Calculated properties

Formula & Symmetry & System & experiment & Method & Remark & Result \\
\hline
TiCoCuIr & F-43m & - & - & r²SCAN & doubtful: the cell is unstable against strain in DFT & elastic modulus C$_{11}$ 139.6 GPa; elastic modulus C$_{12}$ 238.1 GPa; elastic modulus C$_{44}$ 130.3 GPa \\
lead telluride & F$\bar{4}$3m & same cell size and shape as HgTe & - & MACE-MPA-0 (machine-learned potential) & - & elastic modulus C$_{11}$ 57.81 GPa; elastic modulus C$_{12}$ 82.05 GPa; elastic modulus C$_{44}$ -31.41 GPa \\
ZrNbF$_{6}$ & Fm$\bar{3}$m & - & - & SevenNet-0 (machine-learned potential) & - & elastic modulus C$_{11}$ 235.5 GPa; elastic modulus C$_{12}$ 31.46 GPa; elastic modulus C$_{44}$ -23.58 GPa \\
indium & I4/mmm & - & C11 = 45.4 GPa (body-centered tetragonal, single crystal, 298 K, adiabatic), C12 = 39.5 GPa (single crystal, 293 K), C13 = 41.2 GPa (tetragonal, single crystal), C33 = 44.3 GPa (tetragonal, single crystal, 300 K, adiabatic), C44 = 6.55 GPa (single crystal, 293 K) & PET-OMat-S (machine-learned potential) & doubtful: the cell's symmetry or starting geometry may have kept it from a lower structure & elastic modulus C$_{11}$ 55.72 GPa; elastic modulus C$_{12}$ 17.97 GPa; elastic modulus C$_{13}$ 31.09 GPa; elastic modulus C$_{33}$ 48.54 GPa; elastic modulus C$_{44}$ 22.05 GPa \\
ZrPdAuPb & F$\bar{4}$3m & - & - & optB88-vdW & doubtful: the cell is unstable against strain in DFT & elastic modulus C$_{11}$ 116.9 GPa; elastic modulus C$_{12}$ 124.1 GPa; elastic modulus C$_{44}$ 40.90 GPa \\
Rh$_{4}$PtSi$_{2}$ & R$\bar{3}$m & same cell size and shape as Rh$_{4}$NiSi$_{2}$ & - & MACE-MPA-0 (machine-learned potential) & - & elastic modulus C$_{11}$ 378.3 GPa; elastic modulus C$_{12}$ 390.8 GPa; elastic modulus C$_{13}$ 259.7 GPa; elastic modulus C$_{33}$ 315.2 GPa; elastic modulus C$_{44}$ 89.77 GPa \\
CsCl3 & R-3m & - & - & vdW-DF-cx & doubtful: it relaxed to a cell whose proportions differ from the given one's by over 8% & elastic modulus C$_{11}$ 14.28 GPa; elastic modulus C$_{12}$ 9.66 GPa; elastic modulus C$_{13}$ 7.30 GPa; elastic modulus C$_{33}$ 6.37 GPa; elastic modulus C$_{44}$ -2.21 GPa \\
Fe$_{4}$Ir$_{8}$In$_{3}$Ga & Pm$\bar{3}$m & - & - & MACE-MPA-0 (machine-learned potential) & - & elastic modulus C$_{11}$ 207.8 GPa; elastic modulus C$_{12}$ 216.1 GPa; elastic modulus C$_{44}$ 113.5 GPa \\
CuScSeTe & R3m & - & - & PET-OMat-S+D3(BJ) (machine-learned potential) & - & elastic modulus C$_{11}$ 84.70 GPa; elastic modulus C$_{12}$ 63.88 GPa; elastic modulus C$_{13}$ 44.19 GPa; elastic modulus C$_{33}$ 57.11 GPa; elastic modulus C$_{44}$ -2.17 GPa \\
KInO$_{2}$ & R$\bar{3}$m & same cell size and shape as AgInO$_{2}$ & - & optPBE-vdW & - & elastic modulus C$_{11}$ 185.6 GPa; elastic modulus C$_{12}$ 75.38 GPa; elastic modulus C$_{13}$ 114.9 GPa; elastic modulus C$_{33}$ 379.1 GPa; elastic modulus C$_{44}$ -80.07 GPa \\
Lu4BiSbS4 & P4/mmm & - & - & MACE-MPA-0 (machine-learned potential) & doubtful: it relaxed to a cell whose proportions differ from the given one's by over 8% & elastic modulus C$_{11}$ 60.49 GPa; elastic modulus C$_{12}$ 73.97 GPa; elastic modulus C$_{13}$ 30.55 GPa; elastic modulus C$_{33}$ 55.55 GPa; elastic modulus C$_{44}$ 3.07 GPa \\
ZrAuAg & I4mm & - & - & PBEsol & doubtful: the cell is unstable against strain in DFT & elastic modulus C$_{11}$ 156.4 GPa; elastic modulus C$_{12}$ 162.3 GPa; elastic modulus C$_{13}$ 112.6 GPa; elastic modulus C$_{33}$ 249.4 GPa; elastic modulus C$_{44}$ 64.75 GPa \\
Sr2CoPO6 & Fm-3m & - & - & MACE-MPA-0 (machine-learned potential) & - & elastic modulus C$_{11}$ 131.7 GPa; elastic modulus C$_{12}$ 148.7 GPa; elastic modulus C$_{44}$ 108.0 GPa \\
AlAg$_{5}$Zn$_{2}$ & I4/mmm & - & - & PET-OMAD-S (machine-learned potential) & - & elastic modulus C$_{11}$ 107.0 GPa; elastic modulus C$_{12}$ 108.5 GPa; elastic modulus C$_{13}$ 105.9 GPa; elastic modulus C$_{33}$ 112.7 GPa; elastic modulus C$_{44}$ 64.16 GPa \\
AgBiSiSe$_{4}$ & I$\bar{4}$ & same cell size and shape as AgInSiSe$_{4}$ & - & PBEsol & - & elastic modulus C$_{11}$ 66.62 GPa; elastic modulus C$_{12}$ 51.90 GPa; elastic modulus C$_{13}$ 35.12 GPa; elastic modulus C$_{33}$ 43.84 GPa; elastic modulus C$_{44}$ -13.18 GPa \\
TiNBr & R-3m & on the lattice of ZrNBr & - & r2SCAN+D3(BJ) & - & elastic modulus C$_{11}$ 81.44 GPa; elastic modulus C$_{12}$ 15.12 GPa; elastic modulus C$_{33}$ -1.76 GPa; elastic modulus C$_{44}$ 5.81 GPa \\